First-principles data

Ag diffusion in bulk Ir | RPBE (remark: the same calculation in r2SCAN missed its lab check) | migration barrier of the pair of substitutional Ag and a vacancy on Ir sites 2.42 eV